First-principles data

OH-terminated SiO2(101) (α-cristobalite, single silanols, 4.9 OH nm⁻²), etch step (*O)3SiF + H2O(g) → (*O)2SiF(OH) + *OH (H2O breaking the Si-O back bond; biaxially strained by +2%), 1.70 nm² surface cell; HSE06-D3(BJ)//r2SCAN+rVV10 with a CCSD(T) cluster correction (remark: not checked against measurements); adsorption energy before reaction (negative if bound): -0.67 eV; reaction energy (from the separated reactants to the product): 0.40 eV
otherwise H-saturated Si(111), reaction Si3H8(g) → SiH(SiH3)2* + H* (dissociative adsorption) at two neighbouring top atoms (bare Si and bare Si), 1.15 nm² surface cell; r2SCAN+rVV10 (remark: not checked against measurements); adsorption energy before reaction (negative if bound): -0.39 eV; reaction energy (from the separated reactants to the product): -2.70 eV
clean Ge(001)-2×1, reaction H2S(g) → SH* + H* (dissociative adsorption) at neighbouring atoms of two dimers in one row (bare Ge and bare Ge), 2.56 nm² cell; rev-vdW-DF2//r2SCAN+rVV10 (remark: not checked against measurements); adsorption energy before reaction (negative if bound): -0.66 eV; reaction energy (from the separated reactants to the product): -1.19 eV
amorphous Al2O3 (bare surface), etch step *AlBr + HBr(g) → *AlBr-Br + H (on 1 Br) (HBr splitting its H-Br bond; once the site has reacted with 1 HBr), Al site with starting neighbours O 1.71 Å, O 1.79 Å, O 1.82 Å, Br 2.27 Å, cell area 1.11 nm²; rev-vdW-DF2//r2SCAN+rVV10 (remark: not checked against measurements; one patch of a glass that a learned potential made); adsorption energy before reaction (negative if bound): -0.62 eV